Calculated properties

HSE06 on r2SCAN geometries predicts that an O atom (bonded to 1 In and 2 Ga; 3.52 Å from the defect) at interstitial H (charge -1; as a hydroxyl; nearest metals In at 2.6 Å, Ga at 2.6 Å, In at 2.6 Å, In at 2.6 Å and Ga at 2.9 Å) in a-InGaZnO (In:Ga:Zn = 3:2:1) (remark: such values missed their lab check; a learned potential made the glass; it may ionize in a larger cell; metals trap two of the electrons, and in HSE06 such forms are almost never as stable as charge +1; the sign means little, as η is near 1) has a quadrupole coupling C_Q of ¹⁷O of 4.83 MHz.
r2SCAN with semicore states predicts that an O atom (bonded to 1 In and 2 Ga at 1.86 to 2.17 Å) in amorphous In-Ga oxide (In:Ga = 1:5) (defect-free, quenched sample 8) (remark: such values missed their lab check; a learned potential made the glass) has a quadrupole coupling C_Q of ¹⁷O of 4.41 MHz.
HSE06 on r2SCAN geometries predicts that an O atom (bonded to 3 Ga; to 2 Ga and 1 Zn without the defect; 2.50 Å from the defect) at interstitial H (charge -1; as H on metal; nearest metals Zn at 1.7 Å, Ga at 1.7 Å, Ga at 2.6 Å, Ga at 2.6 Å and Ga at 3.3 Å) in amorphous Ga-Zn-O with Ga:Zn = 5:1 (remark: such values missed their lab check; a learned potential made the glass; usually not the lowest form at this charge; the sign means little, as η is near 1) has a quadrupole coupling C_Q of ¹⁷O of -3.72 MHz.
HSE06 on r2SCAN geometries gives an O atom (bonded to 2 In and 1 Ga; 3.03 Å from the defect) at interstitial H (charge -1; as H on metal; nearest metals Ga at 1.6 Å, In at 2.5 Å, Ga at 2.7 Å, Ga at 2.8 Å and In at 3.5 Å) in amorphous In-Ga-O with In:Ga = 1:2 (remark: such values missed their lab check; a learned potential made the glass; usually not the lowest form at this charge; includes a lasting rearrangement of the glass) a quadrupole coupling C_Q of ¹⁷O of 4.19 MHz.
LAK on r2SCAN geometries predicts that an O atom (bonded to 2 In and 2 Zn; 2.87 Å from the defect) at an O vacancy with two H 4.1 and 4.2 Å away (charge 0; as two H on metals; the missing O was bonded to 4 In; the metals nearest to the vacant site are In at 2.3 Å, In at 2.6 Å, In at 2.6 Å, In at 2.8 Å and Zn at 3.0 Å) in amorphous In-Zn oxide (In:Zn = 1:2) (remark: such values missed their lab check; a learned potential made the glass; the sign means little, as η is near 1) has a quadrupole coupling C_Q of ¹⁷O of -2.51 MHz.
LAK on r2SCAN geometries predicts that an O atom (bonded to 1 In and 2 Ga; 3.59 Å from the defect) at an O vacancy (charge +2; the missing O was bonded to 2 In and 1 Ga; nearest metals Ga at 2.0 Å, In at 2.3 Å, In at 2.6 Å, Ga at 2.9 Å and Ga at 3.7 Å) in amorphous In-Ga-O with In:Ga = 2:1 (remark: such values missed their lab check; a learned potential made the glass; the sign means little, as η is near 1) has a quadrupole coupling C_Q of ¹⁷O of -3.62 MHz.
r2SCAN with semicore states predicts that an O atom (bonded to 2 Ga and 1 Zn at 1.83 to 1.97 Å) in amorphous Ga-Zn oxide (Ga:Zn = 1:1) (defect-free, quenched sample 5) (remark: such values missed their lab check; a learned potential made the glass) has a quadrupole coupling C_Q of ¹⁷O of 5.32 MHz.
r²SCAN predicts that an O atom (bonded to 1 In and 3 Ga; 3.21 Å from the defect) at an O vacancy (charge 0; the missing O was bonded to 1 In, 2 Ga and 1 Zn; nearest metals In at 1.6 Å, Ga at 1.7 Å, Ga at 2.3 Å, Zn at 2.8 Å and Ga at 3.4 Å) in amorphous In-Ga-Zn oxide (In:Ga:Zn = 2:3:1) (remark: such values missed their lab check; a learned potential made the glass) has a quadrupole coupling C_Q of ¹⁷O of 2.52 MHz and a field-gradient asymmetry η of 0.53.
LAK on r2SCAN geometries gives an O atom (bonded to 4 Zn; 3.56 Å from the defect) at an O vacancy (charge 0; the missing O was bonded to 1 In and 3 Zn; nearest metals Zn at 1.5 Å, Zn at 2.0 Å, Zn at 2.4 Å, In at 2.5 Å and Zn at 3.1 Å) in amorphous In-Zn-O with In:Zn = 1:5 (remark: such values missed their lab check; a learned potential made the glass) a quadrupole coupling C_Q of ¹⁷O of -1.52 MHz.
HSE06 on r2SCAN geometries gives an O atom (bonded to 3 Ga; 2.70 Å from the defect) at an O vacancy holding one H (charge +1; as H on metal; the missing O was bonded to 2 Ga and 1 Zn; nearest metals Ga at 1.8 Å, Zn at 2.1 Å, Ga at 2.7 Å, Ga at 3.6 Å and Ga at 3.6 Å) in amorphous Ga-Zn-O with Ga:Zn = 2:1 (remark: such values missed their lab check; a learned potential made the glass) a quadrupole coupling C_Q of ¹⁷O of 6.46 MHz.